amorphous Al2O3 with 7.2 OH per nm², inhibitor layer of phenol (bound by phenol + OH* → C6H5O* + H2O), 1.11 nm² cell | r2SCAN+rVV10 (remark: this method missed its lab check on layers' densities and losses; one patch of a glass that a learned potential made; the slab has a lower form) | saturation coverage, until sites run out or further molecules gain over 0.7 eV less than the first 3.6 molecules per nm²
Cu(111) (clean surface), inhibitor layer of 1,3-dimethylimidazol-2-ylidene (bound by IMe → C5H7N2* + ½ H2), 1.48 nm² of surface per supercell | optB88-vdW//r2SCAN+rVV10 (remark: r2SCAN+rVV10 missed its lab check on layers' densities and losses) | saturation coverage, until sites run out or further molecules gain over 0.8 eV less than the first 3.4 molecules per nm²
bare Mo(110), inhibitor layer of methanesulfonic acid (bound by MeSO3H → CH3SO3* + ½ H2), 1.54 nm² cell | optB88-vdW//r2SCAN+rVV10 (remark: r2SCAN+rVV10 missed its lab check on layers' densities and losses) | saturation coverage, until sites run out or further molecules gain over 2.0 eV less than the first 5.9 molecules per nm²
bare Ru(0001), inhibitor layer of trichloro(propyl)silane (bound by Si(nPr)Cl3 → SiC3H7Cl* + 2 Cl*), 1.57 nm² cell | RPBE//r2SCAN+rVV10 (remark: r2SCAN+rVV10 missed its lab check on layers' densities and losses; the first product reacted further) | saturation coverage, until sites run out or further molecules gain over 1.0 eV less than the first 1.3 molecules per nm²